First-principles data

crystal  space group  case  theory  result
V2PdAu2  C2/m  double counting: fixed, bands: pbesol, kelvin: 600  PBEsol+DMFT at 600 K with a fixed double counting  DMFT magnetic-ion character of the band-edge states (lesser of the two edge values, 0 if there is no gap or a broad band defines it) 0.00 %
Ti3ZnC2 MAX phase  -  -  r²SCAN  magnetization M 0.00 μ_B/atom